Calculated properties

Formula  Space group  Case  Theory  Cell volume per atom [Å³/atom]
Sn5Ge4Si  #8  uniaxially strained by +1% along [010]  revTPSS  28
LaY  #160  biaxially strained by -0.5% in the (0001) plane  PBEsol  32
Li12Au4SO11  Amm2  +1.5% uniaxial strain along [010]  PBEsol  11
CdZn4S5  #119  -  LDA  20
Sc5GaN6  #123  biaxially strained by -1% in the (001) plane  PBEsol  11
CuZnInSb2  #47  at p = 1.5 GPa  r2SCAN  22
In2GaP2As  #44  -  PBEsol  24
InGa3P4  #160  biaxially strained by +1.5% in the (0001) plane  PBEsol  22